Ba6As4BiSb (P31m) by HSE06 => calculated bandgap energy 0.74 eV
NbTi5 (Amm2) by vdW-DF2 => calculated bandgap energy 0.00 eV